Calculated properties

crystal & symmetry & system & functional & remark & distance from Ge to its nearest atom (in the bulk, charge 0) [Å] & Löwdin charge of Ge (in the bulk, charge 0) [e] & relaxation volume (in the bulk, charge 0) [Å³] \\
\hline
SiC & F$\bar{4}$3m & substitutional Ge on the Si site at the C core of the Lomer edge dislocation, Burgers vector 1/2⟨110⟩, line along ⟨110⟩, glide plane (001), core structure: 5/7 ring, one defect per 12.3 Å of line & r2SCAN meta-GGA & the crystal between the cell's cores is strongly sheared & 1.96 & 0.88 & 3.0 \\